In₂Ga₅As₆Sb in Cm, neutral interstitial H atom, 42 atoms/cell / DFT-HSE06 / theoretical widest DOS gap near the Fermi level EF: 0.456 eV / theoretical E_LUMO − E_HOMO: 0.000 eV
Mg-Ti-Zn compound MgTiZn₂ in Fm3̄m, (110)-oriented surface, t_film = 11.1 Å / r2SCAN+D3(BJ) / theoretical VBM–CBM gap: 0.0 eV
Zr₂Ti₂As₄TeSe₃ in C2 / DFT-PBEsol / cell volume per atom: 19 A^3/atom
SrCaCr2O8 in C2/m / CHGNet 0.3.0 (machine-learned potential) / cell volume per atom: 16 A^3/atom
Y2Ni4AuAs3 in P-4m2, neutral Ni vacancy (site 2 of 3), 30-atom cell / DFT-r2SCAN / average DOS within approximately ±0.4 eV of the Fermi level: 0.569 states/eV per atom
Sc4CoPd2Zn in R-3m, neutral Sc vacancy (next to 1 Co, 4 Pd, 6 Sc and 3 Zn), 32-atom cell / BEEF-vdW / average DOS within approximately ±0.4 eV of the Fermi level: 0.668 states/eV per atom
Mg-Nb-Co compound MgNbCo₂ in P4/mmm, (110)-oriented surface, t_film = 4.3 Å / DFT-HSE06 (remark: doubtful) / WF: 4.2 eV
MoSeTe in P63mc, sheet, 1 layer / evGW0@r2SCAN / theoretical Eg^dir: 2.169 eV
Sr-Au-Ag compound Sr₃Au₉Ag₂ in C2/m, neutral interstitial B atom, 28 atoms/cell / DFT-HSE06 / average DOS within approximately ±0.4 eV of the Fermi level: 0.271 states/eV per atom
Zr₄SnC₂Se in P6̄m2, (112̄0)-oriented surface, t_film = 5.1 Å / HSE03 / average DOS within approximately ±0.2 eV of the Fermi level: 0.457 states/eV per atom
In₂Ga₂TeS₃ in Fmm2 / MS1 (remark: doubtful: the cell and its end members may not have kept one structure) / E_mix (ref. InGaTe₂ and InGaS₂, both I4/mcm): 18.33 meV/atom
Sr-In-Ga compound Sr₃In₄Ga₂ in C2/m, (010)-oriented surface, t_film = 9.7 Å / SG4 / average DOS within approximately ±0.2 eV of the Fermi level: 0.646 states/eV per atom
Au-Ag-In-Sn compound Au₈Ag₂InSn in C2/m / PET-MAD-S 1.6 (machine-learned potential) / ΔEf: -0.1 eV atom⁻¹
Ba-Zn-In compound BaZnIn₃ in I4mm, (100)-oriented surface, t_film = 9.4 Å / DFT-r2SCAN / surface formation energy: 0.7 J/m²
molybdenum nitride Mo₂N in Pmmn, (100)-oriented surface, t_film = 4.3 Å / DFT-r2SCAN / average nearest-neighbor distance ⟨dNN⟩: 2.090 Å / extent of the slab's atomic coordinates along the surface normal: 3.146 Å / shortest interatomic distance d_min: 2.030 Å
Ag₂HgSnS₃Te in Cm, (010)-oriented surface, t_film = 16.3 Å / DFT (LDA) (remark: doubtful: it includes the strain energy of another functional's geometry) / surface formation energy: 0.4 J/m²
alpha-KB₃H₈, substitutional Ga impurity at the B site (4-fold site), 1-in-12 replacement / DFT-HSE06 / substitutional energy: 1.0 eV
In₄N₃As in P3m1, (112̄0)-oriented surface, t_film = 7.3 Å / r2SCAN+D3(BJ)-ATM (remark: doubtful: it includes the strain energy of another functional's geometry) / surface formation energy: 0.9 J/m²
gadolinium telluride GdTe₃ in Cmcm / HSE03 / theoretical VBM–CBM gap: 0.0 eV
chromium arsenide Cr₃As in Pm3̄n, neutral interstitial H atom, 32-atom supercell, referenced to the pure elements / DFT-r2SCAN / defect formation enthalpy ΔHf: 0.9 eV
Mg-Y-Ru compound MgY₆Ru₅ in Immm, (001)-oriented surface, t_film = 7.2 Å / r2SCAN+SOC / theoretical VBM–CBM gap: 0.0 eV
CdZnSeTe in P1, neutral Te vacancy (site 1 of 4), 32-atom cell, from the pure elements / BEEF-vdW (remark: doubtful: it includes the strain energy of another functional's geometry) / defect formation enthalpy ΔHf: 1.9 eV
ruthenium tungsten oxide RuWO₅ in Pmma / DFT-HSE06 (remark: doubtful: it includes the strain energy of another functional's geometry) / ΔEf: -1.5 eV atom⁻¹
hafnium tungsten silicide Hf₂WSi₂ in P4/mbm, (100)-oriented surface, t_film = 13.2 Å / optPBE-vdW / average DOS within approximately ±0.2 eV of the Fermi level: 0.645 states/eV per atom
Ni6GeTe2 in I4mm, S substituting for Te (8-fold site), 1 in 8 / DFT-HSE06 / substitutional energy: -0.1 eV
PbB4O7 in Pmn21, In substituting for Pb, 1 in 4 / DFT-HSE06 / theoretical widest DOS gap near the Fermi level EF: 1.911 eV / theoretical E_LUMO − E_HOMO: 1.372 eV / total magnetization of the cell: 1 Bohr magnetons / highest spin magnetic moment among all atomic sites: 0.288 Bohr magnetons
hafnium iridium rhodium arsenide Hf₄Ir₃RhAs₄ in P4̄3m / PET-OMat-S+D3(BJ) (machine-learned potential) / shear modulus (VRH average): 56.04 GPa / isotropic Young's modulus in the Voigt–Reuss–Hill (VRH) scheme: 150.2 GPa / ω_max(Γ) of the simulation cell: 222.5 cm^-1 / E_mix (ref. HfRhAs and HfIrAs, both F4̄3m): -0.360 meV/atom / Poisson's ratio from the Hill-averaged bulk and shear moduli: 0.340 / aggregate compressional wave velocity VP: 4.275 km s⁻¹
K3CuC4N4 in R3c, neutral Li interstitial, 24-atom cell / DFT (LDA) / total magnetization of the cell: 0.999 Bohr magnetons / highest spin magnetic moment among all atomic sites: 0.042 Bohr magnetons
yttrium nickel silicide Y₃Ni₂Si₂ in Immm, (100)-oriented surface, t_film = 4.0 Å / DFT-HSE06 (remark: doubtful: it includes the strain energy of another functional's geometry) / surface formation energy: 1.5 J/m²
nickel selenide Ni₂Se₃ in R3̄c, (101̄1)-oriented surface, t_film = 7.5 Å / DFT-PBEsol / WF: 5.2 eV
HfS2 in Fd-3m, (001) surface, 10.2 Å film / r2SCAN+D3(BJ) / theoretical VBM–CBM gap: 1.0 eV; vs lab value: bulk HfS2 (P-3m1): band gap = 1.96 eV
Ba2MgPd4Sb3 in P-4m2 / DFT-r2SCAN / a: 4.704 Å / cell parameter along the c axis: 10.85 Å